Simulation summary

When amorphous Sn15Ge35Te35Se15 is calculated with r²SCAN+rVV10 (remark: a learned potential made the glass), the gravimetric density is 5.561 g/cc, the elastic modulus is 30.6 GPa, the average coordination number Z is 2.99, the avg. bond length is 2.729 Å and the formation energy E_f is -0.0658 eV atom⁻¹.
We ran r²SCAN on amorphous Si0.67Al0.33O1.335N0.334 (remark: a learned potential made the glass) and found that its static dielectric constant is 6.10.
We ran r²SCAN on amorphous (SiO2)0.793(B2O3)0.073(Al2O3)0.045(TiO2)0.089 (remark: a learned potential made the glass) and found that its static dielectric constant is 4.30.
When amorphous (In2O3)0.333(GeO2)0.4(WO3)0.267 is calculated with r²SCAN with HSE06's shift (remark: a learned potential made the glass), the computed Tauc gap is 3.83 eV and the index of refraction at 633 nm is 1.997.
We ran r²SCAN+rVV10 on amorphous Al-Ta-Hf-O (cation ratio Al:Ta:Hf = 65:29:6) (remark: a learned potential made the glass) and found that its gravimetric density is 5.481 g/cc, its elastic modulus is 145 GPa, its average cation coordination number is 5.08, its avg. bond length is 1.889 Å and its formation energy E_f is -3.18 eV atom⁻¹.
We ran r²SCAN+rVV10 on amorphous (ZnO)0.5(SiO2)0.3(WO3)0.2 (remark: a learned potential made the glass) and found that its gravimetric density is 4.726 g/cc, its elastic modulus is 59.1 GPa, its average cation coordination number is 4.32, its avg. bond length is 1.846 Å and its formation energy E_f is -2.23 eV atom⁻¹.
We ran r²SCAN with HSE06's shift on amorphous Si0.69Ba0.31O0.676N0.676 (remark: a learned potential made the glass) and found that its computed Tauc gap is 4.61 eV and its index of refraction at 633 nm is 1.833.
When amorphous (Ta2O5)0.695(ZrO2)0.305 is calculated with r²SCAN with HSE06's shift (remark: a learned potential made the glass), the computed Tauc gap is 4.68 eV and the index of refraction at 633 nm is 2.127.
We ran r²SCAN+D3 on amorphous Ge13.5Si20S66.5 (remark: a learned potential made the glass) and found that its energy of formation is -0.494 eV atom⁻¹.
When amorphous Sb50Se50 (at.%) is calculated with r²SCAN (remark: a learned potential made the glass), the static dielectric constant is 27.4.
When amorphous SiO1.479N0.347 is calculated with r²SCAN with HSE06's shift (remark: a learned potential made the glass), the computed Tauc gap is 5.73 eV and the index of refraction at 633 nm is 1.585.
When amorphous (La2O3)0.376(Nb2O5)0.266(Ta2O5)0.193(HfO2)0.165 is calculated with r²SCAN+rVV10 (remark: a learned potential made the glass), the gravimetric density is 6.493 g/cc, the elastic modulus is 86.1 GPa, the average cation coordination number is 6.47, the avg. bond length is 2.232 Å and the formation energy E_f is -3.38 eV atom⁻¹.
When amorphous Ge16Te60Se24 is calculated with r²SCAN with HSE06's shift (remark: a learned potential made the glass; this method failed a lab check: Tauc gap, between like materials), the computed Tauc gap is 0.874 eV.
When amorphous Si93Y7 oxide is calculated with r²SCAN (remark: a learned potential made the glass), the static dielectric constant is 4.33.
We ran r²SCAN with HSE06's shift on amorphous Zn51W20Si19Sn10 oxide (remark: a learned potential made the glass) and found that its computed Tauc gap is 3.92 eV and its index of refraction at 633 nm is 1.864.
We ran r²SCAN on amorphous Ni78B22 (remark: a learned potential made the glass) and found that its gravimetric density is 8.390 g/cc, its average coordination number Z is 11.9, its avg. bond length is 2.365 Å and its formation energy E_f is -0.0752 eV atom⁻¹.
When amorphous Si0.82Al0.18O0.244N1.111 is calculated with r²SCAN with HSE06's shift (remark: a learned potential made the glass), the computed Tauc gap is 4.76 eV and the index of refraction at 633 nm is 1.970.
We ran r²SCAN with HSE06's shift on amorphous Si65B35 oxynitride with 20% N (remark: a learned potential made the glass) and found that its computed Tauc gap is 5.68 eV and its index of refraction at 633 nm is 1.568.
When amorphous Si0.94La0.06O1.09N0.587 is calculated with r²SCAN (remark: a learned potential made the glass), the static dielectric constant is 6.46.
When amorphous Ge22Sb19S59 is calculated with r²SCAN+D3 (remark: a learned potential made the glass), the energy of formation is -0.234 eV atom⁻¹.
When amorphous (HfO2)0.71(Al2O3)0.29 is calculated with r²SCAN+rVV10 (remark: a learned potential made the glass), the gravimetric density is 7.236 g/cc, the elastic modulus is 163 GPa, the average cation coordination number is 5.65, the avg. bond length is 1.997 Å and the formation energy E_f is -3.52 eV atom⁻¹.
We ran r²SCAN on amorphous W55Ir40Au5 (remark: a learned potential made the glass) and found that its gravimetric density is 19.69 g/cc, its average coordination number Z is 12.1, its avg. bond length is 2.809 Å and its formation energy E_f is 0.121 eV atom⁻¹.
We ran r²SCAN on Si-Ti-O glass (cation ratio Si:Ti = 92:8) (remark: a learned potential made the glass) and found that its static dielectric constant is 4.12.
When amorphous Si0.71La0.29O0.742N0.742 is calculated with r²SCAN with HSE06's shift (remark: a learned potential made the glass), the index of refraction at 633 nm is 1.954.
When amorphous (ZnO)0.603(SnO2)0.279(Ga2O3)0.117 is calculated with r²SCAN with HSE06's shift (remark: a learned potential made the glass), the index of refraction at 633 nm is 2.024.
When amorphous (Ta2O5)0.379(HfO2)0.621 is calculated with r²SCAN (remark: a learned potential made the glass), the static dielectric constant is 18.6.
We ran HSE on amorphous Ga10Si11.5Sb24S54.5 (remark: a learned potential made the glass) and found that its computed electronic gap not counting tail states is 2.27 eV.
When amorphous Ge13Se56S31 is calculated with r²SCAN (remark: a learned potential made the glass), the static dielectric constant is 6.62.
When amorphous Ge25Sb20Te22Se33 is calculated with r²SCAN with HSE06's shift (remark: a learned potential made the glass), the index of refraction at 1550 nm is 3.833.
We ran r²SCAN with HSE06's shift on amorphous (Ga2O3)0.351(SiO2)0.378(GeO2)0.27 (remark: a learned potential made the glass) and found that its index of refraction at 633 nm is 1.713.
When amorphous Ge34Te44Se22 is calculated with r²SCAN (remark: a learned potential made the glass), the static dielectric constant is 18.1.
We ran r²SCAN+rVV10 on amorphous In16Ge32Se52 (remark: a learned potential made the glass) and found that its gravimetric density is 5.065 g/cc, its elastic modulus is 29.3 GPa, its average coordination number Z is 3.19, its avg. bond length is 2.580 Å and its formation energy E_f is -0.278 eV atom⁻¹.